Task: estimate the HSE result for F on O's site next to Ga on Zr's site in monoclinic ZrO2 [P21/c] (charge -1, spin 1/2, on the O site with 3 Zr at a mean 2.09 Å, about C1 symmetry, nucleus: Zr with 7 O at 2.03 to 2.30 Å, 3.44 Å from the atom with the most spin) (remark: this charge is never the stable one; the isotropic part lacks core polarization).
Answer: ⁹¹Zr anisotropic hyperfine coupling constant b (A∥ = a + 2b) 0.48 MHz